DFT results

At the r2SCAN level, Pt migration by the vacancy mechanism in Ti2N [P42/mnm] (on Ti's site, paired with a vacancy of Ti) shows a local magnetic moment on Pt in the most stable configuration of 0.0 μB, a defect relaxation volume in the ground state of -2.4 Å³ and a shortest Pt–N interatomic distance in the most stable configuration of 2.07 Å.